DFT results

formula & symmetry & functional & remark & result \\
\hline
orthorhombic AlTb & Pbcm & r2SCAN & - & abs. cross section per particle volume (small sphere in water, 400–700 nm) 17 μm²/μm³; abs. cross section per particle volume (small sphere in water, 700–1350 nm) 4.6 μm²/μm³ \\
Tl2PaBr6 & P21/c & r2SCAN+rVV10 & - & magnetic moment on the protactinium atom 0.96 Bohr magnetons \\
cubic Pa3MnBa4O12 & Im-3m & r2SCAN & - & n(Ba 5p) per atom summed over filled states 5.9; occupied Ba 5p band center relative to the Fermi level -15.33 eV; n(Mn 3d) per atom summed over filled states 5.2; occupied Mn 3d band center relative to the Fermi level -3.61 eV; n(Pa 6d) per atom summed over filled states 1.6; occupied Pa 6d band center relative to the Fermi level -6.64 eV \\
AgC2O2 & P21/c & r2SCAN+rVV10 & - & effective mass mn* for electrons 24° away from [101] 0.50 m_e; effective mass mn* for electrons 34° away from [10−1] 0.61 m_e; electron effective mass along the b axis 0.69 m_e \\
tetragonal BaMnCm2S5 & I4/mcm & r2SCAN & - & total magnetization 0.00 μB per formula unit \\
rhombohedral Y8SiBi3Te4 & R-3m & r2SCAN+rVV10 & - & density of states at the Fermi energy including spin-orbit interaction 0.39 per eV per atom \\
orthorhombic TiHfK2O5 & Cmc21 & r2SCAN & - & E_above_hull 62 meV per atom; crystal binding energy relative to isolated atoms 5.97 eV/atom; ρ_calc 4.69 g/cm^3; DFT+SOC formation energy -2.974 eV/atom \\
tetragonal Sn3Pt4Sr2Ge & P-4m2 & r2SCAN & - & interband contribution to ε2 at 0.5 eV 46; interband contribution to ε2 at 0.75 eV 60; interband contribution to ε2 at 1 eV 44; interband contribution to ε2 at 1.25 eV 27; interband contribution to ε2 at 1.5 eV 21; interband contribution to ε2 at 2 eV 12 \\
hexagonal Cu7P12S9Cl7 & P63mc & HSE06 & - & theoretical minimum direct energy gap 2.90 eV; bandgap calculated with spin–orbit coupling (SOC) 2.68 eV \\
monoclinic Mo2CrS4 & C2/c & r2SCAN & - & elastic shear modulus 57.4 GPa; Young modulus 143 GPa; Poisson's coefficient ν 0.25; ρ_calc 5.31 g/cm^3; B 92.6 GPa; universal anisotropy index A^U 0.75 \\
NbMoAs4 & Cm & r2SCAN & - & theoretical E_gap 0.0 eV \\
monoclinic PdRhLa2 & P21/m & r2SCAN & metallic, and in good metals electrons carry most of the heat & Pugh's ratio B/G 3.95; longitudinal speed of sound 3.46 km/s; vt 1.51 km/s; average speed of sound 1.70 km/s; Debye characteristic temperature 174 K; amorphous limit of the lattice thermal conductivity 0.43 W/(m·K) \\